DFT results

(0001)-oriented β-Si3N4 covered by OH and NH species at respective areal densities of 6.0 and 6.0 per nm², etch step (*N)SiF3 + H2O(g) → *NH + SiF3(OH)(g) (H2O breaking the last Si-N back bond; once the site has reacted with 2 HF), 1.50 nm² slab model by RPBE//r2SCAN+rVV10 (remark: not checked against measurements; the surface is metastable, as it has a lower form) => adsorption energy before reaction (negative if bound) -0.15 eV, reaction energy (from the separated reactants to the separated products) -0.79 eV, reaction energy (from the separated reactants to the adsorbed products, before desorption) -0.95 eV, desorption energy of the gaseous product 0.15 eV